* Ba2GeSe5 (P21/c): HSE06 calculated band gap Eg 2.08 eV